B2F4 in P21/c | the Bethe-Salpeter equation for an X-ray absorption spectrum (on r²SCAN's bands) | cross-section at the first peak of the B K edge by the Bethe-Salpeter equation 8.90 Mb